Simulation summary

According to DFT (r2SCAN), oxygen on a sulfur site at an I2-type (0001) stacking fault in CdS (No. 186) (charge 0) (remark: not checked against measurements) has a segregation energy at the site closest to the fault plane (negative = bound) of 0.028 eV, a minimum segregation energy among sites near the fault, negative if attractive of 0.001 eV and a Δγ per 1% of sites (dilute random solution estimate) of 0.2 mJ/m².

According to PBEsol on r2SCAN geometries, Mo substituting for Pt at the (111) coherent twin boundary in Pt (No. 225) (remark: not checked against measurements; the reference site may not be converged) has a segregation energy at the site closest to the fault plane (negative = bound) of -0.061 eV.

At the RPBE on rescaled rev-vdW-DF2 geometries level, substitutional Nb at the Co site 1.9 Å below the Co/Si-terminated CoSi₂(110) surface (Nb relaxes off the site) (remark: the same calculation in rev-vdW-DF2 missed its lab check on pure metals; reference state: metastable, as the impurity lies lower away from the site) shows an impurity segregation energy, E(this site) − E(same site type 3.8 Å deep) of -0.56 eV.

At the PBEsol on r2SCAN geometries level, lanthanum on an osmium site at an I2-type (0001) stacking fault in Os (No. 194) (remark: not checked against measurements) shows a segregation energy at the site closest to the fault plane (negative = bound) of -1.467 eV.

According to rev-vdW-DF2, Ir in place of one Al atom 2.9 Å below the Al-terminated NiAl(100) surface (remark: this method missed its lab check on pure metals) has an impurity segregation energy, E(this site) − E(same site type 5.7 Å deep) of -0.70 eV.

At the RPBE on r2SCAN geometries level, Fe substituting for Ti at the unstable stacking fault for 1/3[1̄21̄0] slip on (101̄0) in Ti (No. 194) (remark: not checked against measurements) shows a segregation energy at the site closest to the fault plane (negative = bound) of -0.023 eV and a minimum segregation energy among sites near the fault, negative if attractive of -0.301 eV.

At the r2SCAN+rVV10 on rescaled rev-vdW-DF2 geometries level, substitutional Nb at the Co site 0.9 Å below the Co/Si-terminated CoSi(100) surface (remark: the same calculation in rev-vdW-DF2 missed its lab check on pure metals; the slab may have a lower magnetic state) shows an impurity segregation energy, E(this site) − E(same site type 4.3 Å deep) of -2.05 eV.

According to PBEsol on r2SCAN geometries, Fe substituting for Rh at the (110) antiphase boundary in RhAl (No. 221) (with a shift of 1/2[1-11], after sliding sideways from the ideal structure) (remark: not checked against measurements; the guest's magnetic state differs between sites; this method finds another magnetic state) has a segregation energy at the site closest to the fault plane (negative = bound) of 0.564 eV.

According to r2SCAN (VASP), Pt on Au's site at the coherent twin boundary on (111) in Au (Fm-3m) (remark: not checked against measurements) has a segregation energy at the site closest to the fault plane (negative = bound) of 0.037 eV and a minimum segregation energy among sites near the fault, negative if attractive of 0.023 eV.

At the DFT (r2SCAN) level, interstitial cobalt at an extrinsic stacking fault (ESF) on the (111) plane of Ge (No. 227) (charge +1) (remark: not checked against measurements) shows a segregation energy E_seg for the most favourable site at or adjacent to the fault (negative for binding) of -0.045 eV.

According to DFT (r2SCAN), oxygen replacing sulfur at the intrinsic stacking fault on the (111) plane in ZnS (No. 216) (charge 0) (remark: not checked against measurements) has a segregation energy at the site closest to the fault plane (negative = bound) of 0.002 eV, a minimum segregation energy among sites near the fault, negative if attractive of -0.005 eV and a Δγ per 1% of sites (dilute random solution estimate) of -0.3 mJ/m².

According to BEEF-vdW on rescaled rev-vdW-DF2 geometries, substitutional Mo replacing one N atom at a depth of 0.8 Å beneath the N-terminated ε-TaN(101̄1) surface (Mo relaxes off the site) (remark: the same calculation in rev-vdW-DF2 missed its lab check on pure metals; reference state: metastable, as a structure with a displaced host atom lies over 1 eV lower) has an impurity segregation energy, E(this site) − E(same site type 4.8 Å deep) of -5.97 eV.

At the PBEsol on rescaled r2SCAN geometries (VASP) level, O substituting for As at the (111) coherent twin boundary in BAs (No. 216) (a rotation twin, charge +1) (remark: not checked against measurements; uncertain by about 0.005 eV from the potential step across the fault) shows a dopant segregation energy at the site closest to the fault plane, taken from the side of the polar fault with the lower dopant energy, negative values meaning segregation is favored of -0.004 eV.

According to BEEF-vdW on rescaled rev-vdW-DF2 geometries, S_Ti defect at a depth of 4.2 Å in Si-terminated C49-TiSi₂(021) (axes a < c < b, S relaxes off the site) (remark: the same calculation in rev-vdW-DF2 missed its lab check on pure metals; the real surface would probably be partly covered by its own adatoms; reference state: metastable, as a structure with a displaced host atom lies lower) has an impurity segregation energy, E(this site) − E(same site type 4.5 Å deep) of 0.40 eV.